First-principles data

ωB97X-D3(BJ) predicts that gaseous VMe4 (name: tetramethylvanadium) has a V-C distance (center to ligand) of 2.005 Å, a smallest C-V-C angle of 106 degrees and a largest C-V-C angle of 111 degrees.
ωB97X-D3(BJ) predicts that gaseous VMe3⁻ (quartet, anion of: trimethylvanadium) has a V-C distance (center to ligand) of 2.160 Å and a C-V-C angle of 116 degrees.
ωB97X-D3(BJ) gives gaseous VMe2 (name: dimethylvanadium) a V-C distance (center to ligand) of 2.080 Å and a C-V-C angle of 125 degrees.
PBE0-D3(BJ) gives gaseous V(iPr)Cl3 a V-C distance (centre to ligand) of 1.973 Å, a shortest V-Cl distance (centre to ligand) of 2.140 Å, a longest V-Cl distance (centre to ligand) of 2.157 Å, an intrinsic atomic orbital charge on the central V of 1.19 e and a Bader charge on the central V of 1.78 e.